Relaxed structures from a DFT study of Zn on Ga's site at the Ga core of the Lomer edge dislocation in GaAs (F-43m)

They can include metastable forms and reference structures, such as a clean host or a free molecule. Learned potentials proposed many of the starting structures, and made any amorphous part.

The defect in the dipole's cell (As280Ga279Zn, charge +1), relaxed in r2SCAN:
560
Lattice="19.9079 -20.1493 -2.0116 19.9108 20.1493 1.9971 0 0 16.0337" pbc="T T T"
Ga 19.949 -18.003 -0.007
As 22.045 -16.562 -0.008
As 18.073 -16.512 -0.008
Ga 24.433 -12.279 -0.009
Ga 20.441 -12.249 -0.008
Ga 16.545 -12.144 -0.007
Ga 12.631 -11.979 -0.005
As 26.511 -10.878 -0.01
As 18.531 -10.756 -0.007
As 22.453 -10.811 -0.01
As 10.615 -10.675 -0.005
As 14.639 -10.68 -0.008
Ga 8.637 -6.703 0.011
Ga 12.593 -6.703 0.009
Ga 16.501 -6.569 -0.007
Ga 20.373 -6.481 -0.008
Ga 24.381 -6.468 -0.01
Ga 28.469 -6.373 -0.011
Ga 32.581 -6.373 -0.012
As 10.615 -5.407 -0.014
As 6.736 -5.235 -0.008
As 14.495 -5.236 -0.009
As 18.358 -5.043 -0.009
As 22.32 -5.029 -0.009
As 26.357 -4.973 -0.011
As 34.693 -4.973 -0.012
As 30.525 -4.851 -0.012
Ga 8.748 -1.497 -0.031
Ga 12.483 -1.498 -0.032
Ga 5.479 -0.841 -0.006
Ga 15.752 -0.841 -0.011
Ga 1.523 -0.748 -0.001
Ga 19.709 -0.749 -0.008
Ga 23.733 -0.699 -0.009
Ga 37.318 -0.699 -0.014
Ga 27.821 -0.62 -0.01
Ga 33.229 -0.619 -0.012
As 19.552 -19.403 1.997
Ga 18.291 -15.096 1.996
Ga 22.257 -15.137 1.997
As 20.327 -13.672 1.996
As 24.345 -13.731 1.996
As 16.476 -13.521 1.998
Ga 18.533 -9.363 1.997
Ga 22.457 -9.366 1.995
Ga 26.502 -9.387 1.994
Ga 30.525 -9.392 1.994
Ga 10.615 -9.342 2.003
Ga 14.635 -9.349 2.005
As 8.597 -8.039 2.012
As 12.633 -8.038 2.01
As 16.579 -7.937 1.998
As 20.473 -7.902 1.997
As 24.464 -7.927 1.994
As 28.511 -7.87 1.993
Ga 10.615 -4.122 1.965
Ga 6.807 -3.901 2.01
Ga 14.425 -3.901 2.008
Ga 18.175 -3.638 1.998
Ga 22.136 -3.599 1.995
Ga 26.224 -3.519 1.994
Ga 34.828 -3.519 1.992
Ga 30.526 -3.359 1.993
As 5.113 -2.22 2.012
As 16.118 -2.22 2.007
As 20.052 -2.15 1.998
As 24.06 -2.117 1.995
As 36.99 -2.117 1.99
As 28.224 -2.022 1.994
As 32.826 -2.022 1.992
Ga 8.203 1.947 2.05
Ga 13.029 1.947 2.046
Ga 4.057 2.106 2.011
Ga 17.176 2.105 2.005
Ga 21.192 2.146 1.997
Ga 25.13 2.205 1.996
Ga 35.922 2.206 1.99
Ga 28.792 2.682 1.994
Ga 32.258 2.682 1.993
As 10.616 3.14 2.011
As 6.246 3.482 2.005
As 14.986 3.481 2.002
As 19.095 3.587 1.997
As 23.068 3.637 1.996
As 26.769 3.933 1.994
As 34.281 3.932 1.992
As 30.525 4.279 1.993
Ga 8.602 7.733 2.003
Ga 12.632 7.732 2.002
Ga 16.708 7.87 1.998
Ga 20.701 7.9 1.996
Ga 24.596 8.006 1.994
Ga 28.511 8.17 1.994
As 10.617 9.253 2.001
As 14.631 9.271 1.999
As 18.688 9.337 1.998
As 22.61 9.394 1.995
As 26.502 9.469 1.993
Ga 24.641 13.581 1.994
Ga 16.762 13.681 1.999
Ga 20.768 13.669 1.997
As 18.822 15.121 1.997
As 22.783 15.106 1.995
As 8.808 -2.57 2.083
As 12.423 -2.571 2.082
Ga 19.949 -18.003 4.001
As 22.042 -16.562 4
As 18.073 -16.513 4
Ga 24.432 -12.276 3.999
Ga 20.441 -12.249 4.001
Ga 16.549 -12.15 4.005
Ga 12.632 -11.984 4.005
As 26.51 -10.876 3.999
As 18.532 -10.755 4.002
As 22.452 -10.81 3.999
As 10.615 -10.681 4.007
As 14.643 -10.689 4.008
Ga 8.634 -6.691 4.007
Ga 12.597 -6.691 4.005
Ga 16.507 -6.576 4.004
Ga 20.373 -6.48 4.001
Ga 24.38 -6.467 3.999
Ga 28.469 -6.373 3.998
Ga 32.582 -6.373 3.997
As 10.615 -5.368 4.018
As 6.725 -5.24 4.02
As 14.506 -5.24 4.018
As 18.358 -5.043 4.005
As 22.32 -5.028 4.001
As 26.357 -4.973 3.998
As 34.693 -4.973 3.996
As 30.525 -4.851 3.997
Ga 9.4 -1.19 4.049
Ga 11.831 -1.19 4.049
Ga 5.536 -0.822 4.016
Ga 15.695 -0.822 4.011
Ga 1.533 -0.744 4.009
Ga 19.699 -0.744 4.002
Ga 23.731 -0.699 4
Ga 37.32 -0.699 3.995
Ga 27.821 -0.621 3.998
Ga 33.23 -0.62 3.996
As 7.734 0.543 4.019
As 13.497 0.543 4.016
As 3.671 0.7 4.01
As 17.56 0.7 4.003
As 21.588 0.746 4
As 25.624 0.817 4
As 35.428 0.818 3.994
As 29.282 1.344 3.997
As 31.768 1.345 3.996
Ga 10.617 4.663 4.021
Ga 6.403 4.925 4.011
Ga 14.83 4.924 4.008
Ga 18.884 5.012 4.002
Ga 22.851 5.052 4
Ga 26.679 5.305 3.998
Ga 34.372 5.304 3.996
Ga 30.526 5.577 3.997
As 8.58 6.228 4.008
As 12.653 6.228 4.007
As 16.796 6.418 4.003
As 20.814 6.477 4.001
As 24.664 6.629 3.998
As 28.515 6.836 3.998
As 32.536 6.836 3.996
Ga 14.641 10.762 4.004
Ga 18.685 10.782 4.002
Ga 22.608 10.786 3.999
Ga 26.506 10.8 4.005
As 16.677 12.222 4.003
As 20.669 12.248 4.001
As 24.563 12.212 3.999
As 12.631 12.279 4.004
Ga 22.967 16.511 4.002
Ga 19.006 16.55 4.002
As 21.09 18 4.002
As 19.553 -19.403 6.005
Ga 18.293 -15.1 6.005
Ga 22.257 -15.138 6.004
As 20.328 -13.672 6.004
As 24.344 -13.73 6.002
As 16.478 -13.526 6.008
Ga 18.532 -9.364 6.007
Ga 22.456 -9.366 6.004
Ga 26.501 -9.386 6.003
Ga 30.525 -9.391 6.001
Ga 10.615 -9.34 6.011
Ga 14.628 -9.34 6.008
As 8.606 -8.024 6.013
As 12.624 -8.024 6.011
As 16.578 -7.937 6.011
As 20.471 -7.901 6.006
As 24.463 -7.926 6.003
As 28.511 -7.869 6.002
Ga 10.615 -4.03 6.014
Ga 6.84 -3.862 6.014
Ga 14.392 -3.862 6.012
Ga 18.167 -3.628 6.007
Ga 22.134 -3.597 6.004
Ga 26.223 -3.518 6.002
Ga 34.828 -3.518 6.001
Ga 30.526 -3.358 6.001
As 8.791 -2.512 6.014
As 12.44 -2.514 6.014
As 5.116 -2.214 6.016
As 16.115 -2.214 6.011
As 20.051 -2.148 6.006
As 24.06 -2.117 6.004
As 36.991 -2.116 5.999
As 28.224 -2.022 6.002
As 32.827 -2.022 6
Ga 8.184 1.929 6.024
Ga 13.048 1.929 6.021
Ga 4.052 2.104 6.015
Ga 17.18 2.105 6.009
Ga 21.192 2.146 6.005
Ga 25.13 2.204 6.004
Ga 35.922 2.205 5.998
Ga 28.792 2.681 6.002
Ga 32.258 2.681 6.001
As 10.616 3.121 6.012
As 6.239 3.477 6.011
As 14.993 3.477 6.008
As 19.098 3.587 6.006
As 23.068 3.636 6.004
As 26.769 3.932 6.002
As 34.281 3.931 6
As 30.525 4.278 6.001
Ga 8.6 7.734 6.012
Ga 12.634 7.734 6.011
Ga 16.71 7.872 6.007
Ga 20.701 7.9 6.005
Ga 24.592 8 6.006
Ga 28.51 8.165 6.004
As 10.617 9.253 6.009
As 14.632 9.273 6.008
As 18.689 9.339 6.007
As 22.61 9.395 6.004
As 26.498 9.46 6.008
Ga 24.635 13.574 6.006
Ga 16.762 13.682 6.007
Ga 20.768 13.669 6.006
As 18.822 15.122 6.007
As 22.783 15.107 6.008
Ga 19.948 -18.003 8.009
As 22.042 -16.562 8.008
As 18.073 -16.513 8.01
Ga 24.433 -12.278 8.007
Ga 20.441 -12.25 8.009
Ga 16.548 -12.148 8.009
Ga 12.632 -11.984 8.011
As 26.51 -10.877 8.006
As 18.532 -10.756 8.011
As 22.453 -10.811 8.008
As 10.615 -10.682 8.013
As 14.641 -10.686 8.009
Ga 8.634 -6.681 8.015
Ga 12.597 -6.68 8.013
Ga 16.496 -6.564 8.012
Ga 20.37 -6.477 8.009
Ga 24.379 -6.466 8.007
Ga 28.469 -6.372 8.006
Ga 32.582 -6.373 8.005
As 10.615 -5.365 8.007
As 6.732 -5.223 8.016
As 14.499 -5.224 8.014
As 18.355 -5.039 8.01
As 22.318 -5.027 8.009
As 26.356 -4.972 8.007
As 34.694 -4.972 8.005
As 30.525 -4.851 8.006
Ga 9.399 -1.23 8.018
Ga 11.833 -1.231 8.017
Ga 5.549 -0.817 8.018
Ga 15.682 -0.816 8.013
Ga 1.536 -0.742 8.017
Ga 19.695 -0.742 8.01
Ga 23.73 -0.698 8.008
Ga 37.321 -0.698 8.003
Ga 27.82 -0.62 8.007
Ga 33.231 -0.619 8.004
As 7.749 0.535 8.015
As 13.482 0.535 8.012
As 3.675 0.698 8.016
As 17.556 0.698 8.01
As 21.587 0.746 8.009
As 25.624 0.817 8.008
As 35.428 0.818 8.003
As 29.282 1.344 8.006
As 31.768 1.345 8.005
Ga 10.617 4.654 8.014
Ga 6.401 4.925 8.013
Ga 14.832 4.924 8.01
Ga 18.884 5.012 8.01
Ga 22.849 5.049 8.009
Ga 26.678 5.302 8.007
Ga 34.373 5.301 8.005
Ga 30.526 5.575 8.006
As 8.581 6.225 8.013
As 12.652 6.225 8.012
As 16.797 6.419 8.01
As 20.814 6.477 8.009
As 24.662 6.624 8.008
As 28.515 6.832 8.007
As 32.536 6.832 8.005
Ga 14.642 10.763 8.012
Ga 18.686 10.783 8.011
Ga 22.61 10.786 8.01
Ga 26.513 10.809 8.008
As 16.678 12.223 8.012
As 20.67 12.248 8.011
As 24.563 12.212 8.012
As 12.631 12.28 8.012
Ga 22.975 16.521 8.011
Ga 19.008 16.553 8.011
As 21.091 18.001 8.01
As 19.552 -19.403 10.013
Ga 18.291 -15.097 10.014
Ga 22.257 -15.138 10.012
As 20.328 -13.672 10.013
As 24.345 -13.732 10.011
As 16.476 -13.521 10.015
Ga 18.531 -9.362 10.014
Ga 22.457 -9.366 10.011
Ga 26.501 -9.387 10.01
Ga 30.525 -9.392 10.008
Ga 10.615 -9.336 10.013
Ga 14.629 -9.341 10.011
As 8.602 -8.028 10.012
As 12.628 -8.028 10.01
As 16.577 -7.936 10.013
As 20.472 -7.902 10.012
As 24.464 -7.927 10.011
As 28.511 -7.87 10.01
Ga 10.616 -4.051 10.02
Ga 6.845 -3.86 10.021
Ga 14.387 -3.86 10.019
Ga 18.165 -3.627 10.014
Ga 22.134 -3.596 10.013
Ga 26.223 -3.518 10.011
Ga 34.828 -3.518 10.009
Ga 30.526 -3.358 10.01
As 8.799 -2.516 10.014
As 12.432 -2.517 10.014
As 5.119 -2.215 10.017
As 16.112 -2.214 10.012
As 20.05 -2.148 10.013
As 24.06 -2.117 10.012
As 36.991 -2.117 10.007
As 28.224 -2.022 10.011
As 32.827 -2.022 10.009
Ga 8.181 1.934 10.006
Ga 13.051 1.934 10.003
Ga 4.051 2.105 10.018
Ga 17.181 2.105 10.011
Ga 21.193 2.146 10.013
Ga 25.13 2.205 10.013
Ga 35.922 2.205 10.007
Ga 28.792 2.681 10.011
Ga 32.258 2.681 10.01
As 10.616 3.122 10.013
As 6.236 3.48 10.014
As 14.996 3.48 10.011
As 19.099 3.587 10.014
As 23.068 3.636 10.014
As 26.769 3.932 10.012
As 34.281 3.931 10.01
As 30.525 4.277 10.011
Ga 8.6 7.733 10.015
Ga 12.634 7.732 10.014
Ga 16.709 7.871 10.015
Ga 20.701 7.9 10.014
Ga 24.594 8.002 10.01
Ga 28.509 8.166 10.01
As 10.617 9.253 10.016
As 14.631 9.272 10.015
As 18.688 9.338 10.015
As 22.609 9.394 10.013
As 26.5 9.463 10.01
Ga 24.646 13.586 10.013
Ga 16.764 13.683 10.016
Ga 20.772 13.672 10.014
As 18.824 15.123 10.015
As 22.786 15.11 10.014
Ga 19.949 -18.003 12.017
As 22.045 -16.562 12.016
As 18.073 -16.512 12.018
Ga 24.433 -12.279 12.015
Ga 20.44 -12.249 12.017
Ga 16.545 -12.144 12.019
Ga 12.63 -11.978 12.02
As 26.511 -10.878 12.015
As 18.531 -10.755 12.018
As 22.453 -10.811 12.016
As 10.615 -10.673 12.021
As 14.639 -10.681 12.018
Ga 8.66 -6.678 12.008
Ga 12.571 -6.678 12.005
Ga 16.5 -6.569 12.018
Ga 20.372 -6.479 12.016
Ga 24.38 -6.467 12.015
Ga 28.469 -6.373 12.014
Ga 32.581 -6.373 12.013
As 10.615 -5.351 12.019
As 6.734 -5.24 12.011
As 14.497 -5.24 12.009
As 18.358 -5.043 12.014
As 22.32 -5.028 12.016
As 26.357 -4.973 12.015
As 34.693 -4.973 12.013
As 30.525 -4.851 12.014
Ga 9.399 -1.192 11.986
Ga 11.833 -1.193 11.986
Ga 5.54 -0.821 12.018
Ga 15.691 -0.821 12.013
Ga 1.533 -0.743 12.024
Ga 19.699 -0.743 12.017
Ga 23.731 -0.699 12.016
Ga 37.32 -0.698 12.011
Ga 27.821 -0.62 12.015
Ga 33.23 -0.619 12.013
As 7.735 0.545 12.004
As 13.496 0.545 12.001
As 3.672 0.699 12.022
As 17.559 0.699 12.015
As 21.588 0.746 12.017
As 25.624 0.817 12.017
As 35.428 0.818 12.011
As 29.282 1.344 12.015
As 31.768 1.345 12.014
Ga 10.617 4.66 12.006
Ga 6.404 4.923 12.018
Ga 14.83 4.922 12.015
Ga 18.884 5.011 12.017
Ga 22.851 5.052 12.017
Ga 26.679 5.305 12.016
Ga 34.372 5.304 12.013
Ga 30.526 5.577 12.014
As 8.58 6.227 12.019
As 12.653 6.227 12.018
As 16.795 6.417 12.019
As 20.814 6.477 12.018
As 24.664 6.629 12.016
As 28.515 6.836 12.016
As 32.536 6.835 12.014
Ga 14.641 10.762 12.019
Ga 18.686 10.783 12.019
Ga 22.611 10.788 12.016
Ga 26.512 10.808 12.012
As 16.678 12.222 12.02
As 20.669 12.248 12.017
As 24.564 12.214 12.014
As 12.631 12.279 12.02
Ga 22.977 16.522 12.017
Ga 19.009 16.553 12.019
As 21.092 18.001 12.017
As 8.824 -2.58 13.93
As 12.407 -2.581 13.93
As 19.548 -19.401 14.022
Ga 18.291 -15.096 14.022
Ga 22.259 -15.138 14.021
As 20.329 -13.672 14.021
As 24.347 -13.734 14.02
As 16.477 -13.521 14.023
Ga 18.531 -9.362 14.023
Ga 22.456 -9.366 14.02
Ga 26.502 -9.388 14.019
Ga 30.525 -9.393 14.018
Ga 10.615 -9.33 14.026
Ga 14.622 -9.334 14.021
As 8.606 -8.015 14.02
As 12.624 -8.015 14.018
As 16.576 -7.936 14.022
As 20.471 -7.902 14.021
As 24.464 -7.927 14.019
As 28.511 -7.87 14.018
Ga 6.824 -3.882 14.013
Ga 14.408 -3.882 14.011
Ga 18.179 -3.635 14.018
Ga 22.139 -3.599 14.02
Ga 26.225 -3.518 14.019
Ga 34.827 -3.518 14.017
Ga 30.526 -3.358 14.018
As 5.107 -2.225 14.016
As 16.124 -2.225 14.011
As 20.057 -2.15 14.02
As 24.062 -2.117 14.02
As 36.988 -2.117 14.016
As 28.225 -2.022 14.019
As 32.826 -2.022 14.017
Ga 8.2 1.939 13.979
Ga 13.031 1.938 13.976
Ga 4.056 2.105 14.019
Ga 17.176 2.105 14.013
Ga 21.192 2.146 14.02
Ga 25.13 2.205 14.021
Ga 35.922 2.206 14.015
Ga 28.792 2.682 14.019
Ga 32.258 2.682 14.018
As 10.616 3.136 14.016
As 6.247 3.479 14.025
As 14.985 3.478 14.022
As 19.095 3.587 14.022
As 23.068 3.637 14.022
As 26.769 3.933 14.02
As 34.281 3.932 14.018
As 30.525 4.279 14.019
Ga 8.601 7.732 14.023
Ga 12.632 7.732 14.022
Ga 16.709 7.87 14.023
Ga 20.702 7.901 14.022
Ga 24.596 8.006 14.02
Ga 28.512 8.171 14.019
As 10.617 9.253 14.024
As 14.631 9.271 14.024
As 18.688 9.337 14.023
As 22.61 9.396 14.021
As 26.502 9.468 14.019
Ga 24.643 13.581 14.019
Ga 16.762 13.682 14.024
Ga 20.769 13.67 14.021
As 18.822 15.122 14.022
As 22.784 15.106 14.018
Zn 10.616 -4.125 14.053
As 7.716 0.62 16.037
As 13.515 0.62 16.034
As 3.655 0.713 16.032
As 17.577 0.713 16.026
As 21.592 0.748 16.026
As 25.625 0.817 16.025
As 35.427 0.819 16.02
As 29.282 1.345 16.023
As 31.768 1.345 16.022
Ga 10.616 4.661 16.028
Ga 6.407 4.923 16.031
Ga 14.825 4.922 16.027
Ga 18.883 5.011 16.026
Ga 22.85 5.052 16.026
Ga 26.68 5.306 16.024
Ga 34.372 5.305 16.021
Ga 30.526 5.579 16.023
As 8.582 6.228 16.03
As 12.651 6.227 16.029
As 16.793 6.415 16.027
As 20.812 6.477 16.026
As 24.664 6.629 16.024
As 28.515 6.837 16.023
As 32.536 6.837 16.021
Ga 14.641 10.761 16.028
Ga 18.686 10.782 16.027
Ga 22.611 10.788 16.025
Ga 26.519 10.815 16.021
As 16.678 12.222 16.028
As 20.67 12.248 16.025
As 24.565 12.214 16.024
As 12.631 12.279 16.029
Ga 22.963 16.514 16.022
Ga 19.003 16.551 16.027
As 21.085 18 16.024
